Simulation summary

Compound & Symmetry & System & observed & Functional & Remark & Result \\
\hline
cubic Laves phase YCo2 & Fd-3m & Ca substituting for Y, 1 in 8 & - & BEEF-vdW & doubtful: it includes the strain energy of another functional's geometry & energy of substitution 0.89 eV \\
Ru2PtGa4 & I4/mmm & Ni substituting for Pt, 1 in 4 & - & HSE & doubtful: it includes the strain energy of another functional's geometry & energy of substitution 0.44 eV \\
lithium strontium ruthenium oxide LiSr$_{2}$RuO$_{6}$ & I4/m, no. 87 & (1 0 0) surface plane, thickness t = 10.9 Å & - & r2SCAN+rVV10 & - & density of states within about 0.2 eV of the Fermi energy 0.330 states/eV per atom; spin polarisation in the vicinity of the Fermi level 99.98 %; largest atomic spin magnetic moment 1.087 μB \\
francium copper arsenide FrCuAs & C2/m, no. 12 & - & - & HSE & doubtful: it includes the strain energy of another functional's geometry & ΔH$_{f}$ -0.26 eV atom⁻¹ \\
YCo2Ge2 & I4/mmm & (100) surface, 5.8 Å film & - & GGA-PBEsol & - & E$_{vac}$ − E$_{F}$ 4.22 eV \\
tantalum titanium vanadium carbide Ta$_{3}$TiVC$_{5}$ & I4mm, no. 107 & neutral tantalum monovacancy (v$_{\mathrm{Ta}}$) (site 3 of 3), calculated in a cell of 50 atoms & - & GGA-PBEsol & - & density of states within about 0.4 eV of the Fermi energy 0.327 states/eV per atom \\
Hf2AsP & P63/mmc & (11-20) surface, 5.5 Å film & - & HSE & doubtful: it includes the strain energy of another functional's geometry & surface energy σ 1.78 J m-2 \\
tungsten tin sulfide WSnS$_{4}$ & Cm, no. 8 & niobium atom occupying a tungsten lattice site (Nb$_{\mathrm{W}}$), 1 of 6 replaced & - & PBEsol+DMFT & - & largest persistent d-electron local moment in the paramagnet 0.174 μB; instantaneous d-shell moment (maximum over sites) 1.677 μB \\
Dy-Al compound DyAl & - & thin film exposing the (110) face, ca. 10 Å thick, outermost dysprosium exchanged for lutetium & - & PBEsol+SOC & - & E$_{vac}$ − E$_{F}$ 3.81 eV \\
NbO-type NW & - & - & NW (phase not stated): formation enthalpy = -24 kJ/mol & PET-OMat-S (machine-learned potential) & - & ΔH$_{f}$ -0.38 eV atom⁻¹ \\
tin sulfide SnS$_{2}$ & I4$_{1}$/amd, no. 141 & silicon atom occupying a tin lattice site (Si$_{\mathrm{Sn}}$), 1 of 8 replaced & - & MACE-MPA-0 (machine-learned potential) & - & energy of substitution -0.19 eV \\
strontium copper oxide SrCu$_{2}$O$_{3}$ & Cmmm, no. 65 & calcium atom occupying a copper lattice site (Ca$_{\mathrm{Cu}}$), 1 of 12 replaced & - & r²SCAN & - & energy of substitution -3.72 eV \\
BiLa$_{7}$N$_{2}$Sb$_{2}$ & I4/mmm, no. 139 & - & - & r²SCAN & - & density of states within about 0.4 eV of the Fermi energy 0.771 states/eV per atom \\
ZnN4H8Cl2 & C2/m & Br substituting for Cl, 1 in 6 & - & TASK & - & calculated widest gap in the density of states around E$_{F}$ 6.788 eV; calculated energy gap between occupied and unoccupied states 6.788 eV \\
Fe-Al compound FeAl$_{5}$ & Pmma, no. 51 & (0 0 1) surface plane, thickness t = 6.9 Å & - & r2SCAN+rVV10 & - & density of states within about 0.2 eV of the Fermi energy 0.490 states/eV per atom \\
AlGe$_{2}$Ni$_{2}$Si & P1, no. 1 & - & - & LDA & doubtful: it includes the strain energy of another functional's geometry & mixing enthalpy with respect to C2221 Ni$_{2}$AlGe$_{3}$ and C2221 Ni$_{2}$AlSi$_{3}$ 8.984 meV/atom \\
In2STe2 & Imm2 & (100) surface, 4.4 Å film & - & GGA-PBEsol & - & surface energy σ 0.30 J m-2 \\
Ta-Mo compound Ta$_{2}$Mo & P-3m1, no. 164 & - & - & r²SCAN & - & density of states within about 0.2 eV of the Fermi energy 0.970 states/eV per atom \\
molybdenum gallium carbide Mo$_{2}$GaC & R3m, no. 160 & silicon atom occupying a carbon lattice site (Si$_{\mathrm{C}}$), 1 of 7 replaced & - & vdW-DF3-opt2 & - & density of states within about 0.4 eV of the Fermi energy 0.569 states/eV per atom \\
ordered Ca$_{2}$Zn$_{0.5}$Cd$_{0.5}$N$_{2}$ & Cmmm, no. 65 & - & - & GGA-PBEsol & - & D$_{calc}$ 4.024 g/cc; average nearest-neighbor distance ⟨d$_{NN}$⟩ 2.117 Å; a-axis lattice constant 5.015 Å; lattice parameter b 12.95 Å; c-axis lattice parameter 5.009 Å; avg. distance from Zn to its 2 NNs 1.838 Å \\
strontium indium phosphide SrInP & Pnma, no. 62 & (1 0 0) surface plane, thickness t = 3.7 Å & - & HSE & doubtful: this k-mesh is coarse for a metal & ionization potential 3.79 eV \\
Ir-Co compound Ir$_{4}$Co & I4/m, no. 87 & - & - & r²SCAN & - & net spin moment 0.49 Bohr magnetons per atom \\
PdNb2S2Se4 & C2/m & sheet, 2 layers & - & optB88-vdW & - & density of states within about 0.2 eV of the Fermi energy 0.184 states/eV per atom \\
KNaTiF6 & P312 & - & - & PBEsol+U & - & calculated widest gap in the density of states around E$_{F}$ 5.725 eV; calculated energy gap between occupied and unoccupied states 5.725 eV \\